Calculated properties

[vdW-DF3-opt2] Cu6Zn (R-3), (10-11) surface, 12.7 Å film: work function = 4.7 eV
[PBEsol] Ti3W3Al2 (R32), (10-10) surface, 8.2 Å film: work function = 4.1 eV